First-principles data

Task: estimate the r2SCAN, from the Fermi surface result for Ga5Sb2 (R-3m).
Answer: average plasma frequency (r2SCAN) 7.07 eV

Q: What does r2SCAN, from the Fermi surface give for SbTe2 (P-3m1)?
A: The average plasma frequency (r2SCAN) is 7.33 eV.